First-principles data

amorphous Sb22Si11Te58.3S8.7 / DFT-HSE06 (remark: a learned potential made the glass) / calculated gap without tail states 1.526 eV